## clean W(110) vs. amorphous SiO2 with 4.1 OH/nm², initial uptake of (cyclopentadienyl)trimethoxohafnium after the inhibitor bis(dimethylamino)dimethylsilane (100 Pa; a full layer wherever it stays), precursor at 10 Pa
transition-state theory on optB88-vdW//r2SCAN+rVV10 (no better than guessing on published processes) results
remark: r2SCAN+rVV10 missed its lab check on sticking probabilities; first steps on ideal surfaces, not a film's selectivity; one patch of a glass that a learned potential made; the slab has a lower form; this approach missed its lab check on selectivity; uptake on SiO2 is rough; uptake on W(110) is rough
log10 of the ratio of the uptake rate on W(110) to that on SiO2 at 150 °C: -10.6
log10 of the ratio of the uptake rate on W(110) to that on SiO2 at 250 °C: -8.8
log10 of the ratio of the uptake rate on W(110) to that on SiO2 at 350 °C: -7.6